Simulation summary

Within r2SCAN+rVV10, Cu<sub>2</sub>As (space group P4/nmm, #129) is found to have a minimum plasma energy over polarizations of 5.39 eV, a ratio of the two largest principal plasma energies (smaller/larger) of 1, a solar absorptivity of a planar surface of 38 %, a visible light transmission (VLT) at 10 nm film thickness of 47 %, a plasmonic quality factor −ε<sub>1</sub>/ε<sub>2</sub> at 633 nm of 0.14 and an optical reflectance for 633 nm light of 51 %.
Within Meep, on r2SCAN, Ta<sub>4</sub>Co<sub>2</sub>N (space group Fd-3m, #227) is found to have a contrast of the reticle's dense line/space pattern of 93.8 % and a mask ΔBF between two pitches of 7.4 nm.
The (110) surface of Rh3Cu (space group I4/mmm) was studied in r2SCAN, where its surface energy per unit area equals 2.4 J/m2.
Within r2SCAN+rVV10, SrGa<sub>2</sub>S<sub>4</sub> (space group Cccm, #66) is found to have a net magnetization of 0.0 μB per atom.
Cd3BeS4 (space group I-42m) was studied in PBEsol, with the gap widened to HSE06's, where its high-frequency dielectric constant with the band gap corrected to the HSE06 value equals 5.3 and its static dielectric constant ε<sub>0</sub> with a scissor correction to the HSE06 gap equals 8.9.
Within r2SCAN+rVV10, Mg<sub>3</sub>MnTe<sub>4</sub> (space group P-4m2, #115) is found to have a formation enthalpy of -0.9 eV per atom.
a (310)-oriented Fe<sub>3</sub>Si surface (space group I-42m, #121) was studied in r2SCAN, where its surface energy per unit area equals 2.0 J/m2.
Within G0W0 from r2SCAN, Zr3InH2 (space group Ama2) is found to have a τ<sub>e</sub> at 2 eV (G₀W₀) of 5.2 fs, an electron λ<sub>inel</sub> (2 eV, G₀W₀) of 2.6 nm, an electron λ<sub>inel</sub> (5 eV, G₀W₀) of 0.3 nm, a τ<sub>h</sub> at 2 eV (G₀W₀) of 3.3 fs and a hot-hole inelastic mean free path λ<sub>h</sub> at 2 eV from one-shot GW of 0.7 nm.
Within r2SCAN, a (010)-oriented AlTaO<sub>4</sub> surface (space group C2/m, #12) is found to have a surface energy per unit area of 1.1 J/m2.
Within r2SCAN+U, FeIn(BO<sub>3</sub>)<sub>2</sub> (space group R-3, #148) is found to have a formation enthalpy of -2.3 eV per atom.
FeCo<sub>4</sub>Al (space group C2/m, #12) was studied in r2SCAN+rVV10, where its density ρ equals 7.81 g cm⁻³, its E<sub>compound</sub> − E<sub>competing</sub> phases equals 62 meV/atom, its cohesive energy (E<sub>coh</sub>) equals 4.96 eV per atom and its DOS at E<sub>F</sub> equals 0.73 per eV per atom.
NiPdSi2 (space group Pmc21) was studied in r2SCAN with the coupling to phonons, where its r2SCAN electronic specific heat coefficient γ, including any spin-orbit correction equals 3.06 mJ/(mol K²).